Calculated properties

hybrid DFT (HSE06) gives a silicon–nitrogen defect pair (Si_Al–Nᵢ) in wurtzite aluminum nitride (P6₃mc) (charge +1, spin 1/2, about Cs symmetry, nucleus: Al with 5 N at 1.90 to 2.17 Å, 2.17 Å from the atom with the most spin) (remark: the sign means little, as η is near 1) an e²qQ/h of ²⁷Al of -3.60 MHz and an asymmetry of the EFG tensor of 0.95.

hybrid DFT (HSE06) gives a hafnium–vacancy defect pair (Hf_Al–V_Al) in theta-aluminium oxide (charge -1, spin 1/2, on the Al site with 4 O at a mean 1.77 Å and the Al site with 6 O at a mean 1.93 Å, about Cs symmetry, nucleus: Al with 6 O at 1.84 to 2.05 Å, 1.89 Å from the atom with the most spin, mean of 2 alike) an e²qQ/h of ²⁷Al of 3.65 MHz, an asymmetry of the EFG tensor of 0.36, a Voronoi spin population of the atom of -0.005 electrons, a spin-up minus spin-down s occupation in the atom's PAW sphere of -0.003 electrons, a p contribution to the site's PAW-sphere spin magnetisation of -0.005 electrons and a d-orbital spin population in the atom's PAW sphere of -0.001 electrons.